DFT results

Formula	Symmetry	System	Theory	Result
AuSn(100) surface	Pnma	d_slab = 8.7 Å	HSE	N(E) within ~0.2 eV of EF 0.405 states/eV per atom
Hf3TiBi2P2(11-20) surface	P3m1	d_slab = 3.8 Å	r²SCAN	N(E) within ~0.2 eV of EF 0.569 states/eV per atom
TaPtCuZn	F-43m	-	AM05	N(E) within ~0.2 eV of EF 0.324 states/eV per atom; mean Fermi velocity ⟨vF⟩ 2.894 10⁵ m/s
Ir2CoZn	I-4m2	(100) surface, 9.2 Å film	HSE12s	N(E) within ~0.2 eV of EF 0.413 states/eV per atom; spin polarization around the Fermi energy 10.53 %; max. atomic spin moment ms 2.667 μB